First-principles data

Formula  System  Functional  Remark  Result
amorphous SiO2 with 4.1 OH per nm²  reaction O-[C10H23Si]* + HfCl4 → O-HfCl3* + [C10H23Si]Cl at a full inhibitor layer of (dimethylamino)dimethyl(octyl)silane (bound by SiMe2(nOct)(NMe2) + H* → SiC10H23* + C2H7N; 2.8 per nm²), 1.45 nm² cell  HSE06-D3(BJ)//r²SCAN+rVV10  not checked against measurements; an unconfirmed saddle; one patch of a glass that a learned potential made; the slab has a lower form  transition-state energy relative to the separated reactants 1.62 eV; transition-state energy relative to the adsorbed state 2.41 eV
clean Ru(0001)  reaction SiH2(NEt2)2 → SiH(NEt2)2* + H* (SiH2(NEt2)2 = bis(diethylamino)silane) at a full inhibitor layer of butanethiol (bound by BuSH → C4H9S* + ½ H2; 5.7 per nm²), 1.57 nm² cell, gas at 10 Pa  transition-state theory on rev-vdW-DF2//r²SCAN+rVV10  not checked against measurements; a surface atom is drawn up, over an unknown barrier; from a constrained structure, not a true saddle; the inhibitors move aside, over an unknown barrier; with estimated vibrations  log k (base 10, k in s⁻¹) for the surface reaction from the adsorbed state at 250 °C -47.6
clean W(110)  MoCl5 adsorbed on a full inhibitor layer of 1,2-ethanedithiol (bound by ethanedithiol → C2H5S2* + ½ H2; 3.4 per nm²), less one molecule per cell,, 1.48 nm² cell, gas at 10 Pa  transition-state theory on r²SCAN+rVV10  not checked against measurements; the inhibitors move aside, over an unknown barrier; with estimated vibrations  log10 θeq of the intact molecule at 400 °C, neglecting reactions 0.0
a-Al2O3 with a surface OH coverage of 7.2 per nm²  reaction SiH3Cl → SiH3* + Cl* (with one of the surface's OH pulled off it and onto the Si in the product's settled form, so that the unit has no bond to the surface), 1.11 nm² cell  r²SCAN+rVV10  one patch of a glass that a learned potential made; the slab has a lower form  Bader charge of the reacting Al atom at the transition state 2.59 e; Bader charge of the reacting O atom at the transition state -1.49 e; Bader charge of the reacting Si atom at the transition state 2.89 e; Bader charge of the reacting Cl atom at the transition state -0.79 e
hydroxylated monoclinic ZrO2(-111), with 4.5 bridging OH per nm², carrying the product of O-H* + Ru(EtCp)(dmpd) → O-Ru(EtCp)* + Hdmpd  H2 adsorbed, 1.33 nm² cell  HSE06-D3(BJ)//r²SCAN+rVV10  not checked against measurements; includes a rearrangement of the surface  molecular adsorption energy (negative if bound) -0.12 eV
a-HfO2 with a surface OH coverage of 6.7 per nm²  reaction Hf(NMe2)4 → HfC8H24N4(H)* (in which the surface's O-H bond parts, with what it took from the surface in brackets; Hf(NMe2)4 = tetrakis(dimethylamido)hafnium) at a full inhibitor layer of imidazole (bound by imidazole + OH* → C3H3N2* + H2O; 3.3 per nm²), 1.19 nm² cell  ωB97M-V//r²SCAN+rVV10  not checked against measurements; one patch of a glass that a learned potential made  reaction energy from the separated reactants to the adsorbed products -2.06 eV
clean Co(0001)  reaction Hf(NMe2)4 → Hf(NMe2)3* + NMe2* (Hf(NMe2)4 = tetrakis(dimethylamido)hafnium) at a full inhibitor layer of butylphosphonic acid (bound by BuPO3H2 → PC4H10O3* + ½ H2; 5.4 per nm²), less one molecule per cell,, 1.47 nm² cell, gas at 10 Pa  transition-state theory on rev-vdW-DF2//r²SCAN+rVV10  not checked against measurements; a structure isn't fully relaxed; from a constrained structure, not a true saddle; the inhibitors move aside, over an unknown barrier; with estimated vibrations  log k (base 10, k in s⁻¹) for the surface reaction from the adsorbed state at 250 °C -45.0
Si0.5Ge0.5(100):OH,H with OH on Si and H on Ge in each dimer, alternating sides along the row  reaction O-H* + Ru(tmm)(CO)3 → O-Ru(CO)3(tmm·H)* (Ru(tmm)(CO)3 = tricarbonyl(trimethylenemethane)ruthenium) at a full inhibitor layer of (dimethylamino)trimethylsilane (bound by SiMe3(NMe2) + H* → SiC3H9* + C2H7N; 3.3 per nm²), less one molecule per cell,, 1.22 nm² cell  HSE06-D3(BJ)//r²SCAN+rVV10  not checked against measurements; one random arrangement of the alloy  transition-state energy relative to the separated reactants 1.00 eV; transition-state energy relative to the adsorbed state 1.59 eV; increase in TS energy caused by the inhibitor, relative to the uninhibited surface, each at its best site 0.58 eV; reaction energy from the separated reactants to the adsorbed products -0.05 eV
amorphous-like RuO2 layer on Ru(0001) with 3.8 surface OH per nm² (modelling Ru's native oxide)  reaction O-H* + CoCp2 → O-Co(C5H5)* + CpH (CoCp2 = bis(cyclopentadienyl)cobalt), 1.57 nm² cell  RPBE//r²SCAN+rVV10  r2SCAN+rVV10 missed its lab check on barriers; crowded by its periodic images; its electronic state is in doubt; one patch of a glass that a learned potential made; the adsorbed molecule is an ion  transition-state energy relative to the adsorbed state 2.38 eV
clean Cu(111)  reaction [C4H9S]* + SiH(NMe2)3 → NMe2* + [C4H9S]SiH(NMe2)2 (SiH(NMe2)3 = tris(dimethylamino)silane) at a full inhibitor layer of butanethiol (bound by BuSH → C4H9S* + ½ H2; 6.1 per nm²), less one molecule per cell,, 1.48 nm² cell, gas at 10 Pa  transition-state theory on rev-vdW-DF2//r²SCAN+rVV10  not checked against measurements; from a constrained structure, not a true saddle; with estimated vibrations  log k (base 10, k in s⁻¹) for the surface reaction from the adsorbed state at 250 °C -22.2
amorphous MoO3 with 4.1 × 10¹⁴ OH/cm² (model of Mo native oxide)  reaction O-H* + MoO2Cl2 → O-MoO2Cl* + HCl at a full inhibitor layer of bis(dimethylamino)dimethylsilane (bound by SiMe2(NMe2)2 + H* → SiC4H12N* + C2H7N; 2.0 per nm²), less one molecule per cell,, 1.46 nm² cell, gas at 10 Pa  transition-state theory on optB88-vdW//r²SCAN+rVV10  not checked against measurements; one patch of a glass that a learned potential made; with estimated vibrations  log10(net TOF / s⁻¹) at 250 °C, without competing reactions 3.2; log10(net TOF / s⁻¹) at 400 °C, without competing reactions 2.4; log10(net TOF / s⁻¹) at 550 °C, without competing reactions 1.9
bare TiN(100)  reaction C2H5O* → C2H4O + H* at a full inhibitor layer of ethanol (bound by EtOH → C2H5O* + ½ H2; 6.7 per nm²), 1.78 nm² cell  r²SCAN+rVV10  this method missed its lab check on layers' densities and losses; other bonds change too; the reference surface relaxed to a lower form  reaction energy ΔE, products in the adsorbed state 1.67 eV; ΔE_rxn to the separated products 2.98 eV; energy required to desorb the gaseous product 1.31 eV
amorphous WO3 surface bearing 4.1 OH groups per square nanometer, a model of the native oxide on W metal  reaction O-H* + MoCl5 → O-MoCl4* + HCl at a full inhibitor layer of trimethoxy(propyl)silane (bound by Si(nPr)(OMe)3 + H* → SiC5H13O2* + CH4O; 2.0 per nm²), less one molecule per cell,, 1.46 nm² cell  r²SCAN+rVV10  not checked against measurements; one patch of a glass that a learned potential made  reaction energy to the fully separated products, referenced to the separated reactants -0.23 eV
Ge(100)-(2×1) surface with two H per dimer (one on each atom) versus an amorphous SiO2 surface with 4.1 OH sites per nm²  initial uptake of (tert-butyl)phosphine with no inhibitor, precursor at 10 Pa  transition-state theory on ωB97M-V//r²SCAN+rVV10 (no better than guessing on published processes)  r2SCAN+rVV10 missed its lab check on sticking probabilities; first steps on ideal surfaces, not a film's selectivity; one patch of a glass that a learned potential made; the limits are for a further step that takes 1 s or no time; the slab has a lower form; this approach missed its lab check on selectivity; uptake on SiO2 may be too low  lower bound on log10 of the uptake rate on hydrogen-terminated germanium relative to SiO2 at 400 °C 5.7; lower bound on log10 of the uptake rate on hydrogen-terminated germanium relative to SiO2 at 500 °C 3.4; lower bound on log10 of the uptake rate on hydrogen-terminated germanium relative to SiO2 at 600 °C 1.6; upper bound on log10 of the ratio of the uptake rate on H-terminated Ge to that on SiO2 at 400 °C 10.2; upper bound on log10 of the ratio of the uptake rate on H-terminated Ge to that on SiO2 at 500 °C 9.0; upper bound on log10 of the ratio of the uptake rate on H-terminated Ge to that on SiO2 at 600 °C 8.1
AlN(0001), with NH2 on three in four of the top Al atoms and NH3 on the rest, carrying the product of Mo(MeCp)(CO)2(NO) → Mo(MeCp)(CO)(NO)* + CO  reaction Mo(MeCp)(CO)(NO)* + H2 → MoH(CO)(NO)* + MeCpH, 1.00 nm² cell  rev-vdW-DF2//r²SCAN+rVV10  not checked against measurements; the adsorbed and transition states count from slightly different forms of the surface; the polar slab has an unscreened field; the reference surface relaxed to a lower form  transition-state energy relative to the adsorbed state 1.46 eV
clean Mo(110)  reaction C2F3O* + H2 → C2HF3O + H* at a full inhibitor layer of CF3COOH (bound by CF3COOH → C2OF3* + O* + ½ H2; 3.9 per nm²), 1.54 nm² cell  r²SCAN+rVV10  -  lower bound on ν_imag of the transition state 564 1/cm; ΔZPE‡ relative to the separated reactants 0.07 eV